First-principles data

Compound; Space group; Case; Functional; Calculated Eg [eV]; expt.
Ruddlesden–Popper Sr3Ti2O7; I4/mmm; -; DFT-HSE06; 3.4; band gap = 3.2 eV (layered perovskite)
tetragonal Ba2Mg2Sb2O; I4/mmm; -; DFT-HSE06; 0.5; -
monoclinic AgSn2Se3; C2/c; -; WC; 0.0; -
monoclinic C10H4F3NO2S; P2_1/c; at 6 GPa; DD-r2SCANH; 4.8; -
triclinic HgGaBr4; P-1; -; DD-r2SCANH; 4.2; -
monoclinic CdBH5; C2/c; -; DFT-HSE06; 3.6; -
rhombohedral LaY3Zn3Ga; R3m; R3m configuration, 50% heteroatomic pairs; r2SCAN+rVV10+SOC; 0.0; -
rhombohedral WSnS2Se2; R3m; -; DFT (LDA); 0.0; -